Calculated properties

Within r²SCAN ΔSCF, the (F_O–V_Al) defect complex in rhombohedral LAO [R-3c] (charge -2, atom: F with 1 Al at 1.87 Å and 4 La at 2.53 to 2.78 Å, part of the defect) (remark: such values missed their lab check, which had only other elements) is found to have a F 1s BE shift referenced to the fluorine-on-oxygen defect with charge +1 of -1.08 eV, an initial-state term of ΔE_B(F 1s) (reference: F on the O site, defect charge +1) of -1.11 eV and a final-state contribution to the F 1s core-level shift relative to F on the O site in charge state +1 of 0.03 eV.

Within r²SCAN, an N dangling bond (backed by two Si) with added CH3 near the interface of nitrided SiO2 on Si(001) (2.0 Å into the amorphous SiO2 from interface 2) (remark: one site in one model; this method missed its lab check) is found to have a d(C-H), q = 0 of 1.070 Å, a harmonic C-H stretch frequency at charge 0 of 3288 cm-1, an anharmonic C-H stretch vibration wavenumber, q = 0 of 3174 cm-1, a harmonic C–D stretching frequency, charge state 0 of 2414 cm-1 and an anharmonic C-deuterium stretching vibrational frequency in the 0 charge state of 2352 cm-1.